With r2SCAN+rVV10, we obtain for the (100) surface of alpha-As2Te3 (space group C2/m) (ending in Te over As) a half the trace of the surface stress tensor (tensile positive) of 0.0 N/m.
With DFT-r2SCAN, we obtain for the (0 0 1) surface of FeCoP (space group Pnma) (Fe-terminated, with P beneath) a half the trace of the surface stress tensor (tensile positive) of 1.7 N/m.